DFT results

Formula  Case  Theory  Maximum F-Ta-O angle [°]
gaseous TaF4(OSiMe3)  name: tetrafluoro(trimethylsiloxo)tantalum  ωB97X-D3(BJ)  113